Computed values

diamond-cubic Ge [Fd-3m], interstitial Fe, at the measured lattice, charge +1, spin 3/2, about C3v symmetry, nucleus: Ge with 4 Ge at 2.45 to 2.53 Å and 1 Fe at 2.79 Å, 2.79 Å from the atom with the most spin, mean of 3 alike by HSE06 (remark: the isotropic part lacks core polarization) → germanium-73 hyperfine tensor eigenvalue closest to zero -3.18 MHz, ⁷³Ge hyperfine principal value A2 (ordered by magnitude) -3.49 MHz, principal ⁷³Ge HFCC of greatest magnitude -4.59 MHz